DFT results

Formula; Method; Energy difference ΔE with respect to the starting configuration [eV]
bulk Si + 1 As + 1 F + 2 H − 2 Si (geometry 240628); PBEsol; -1.98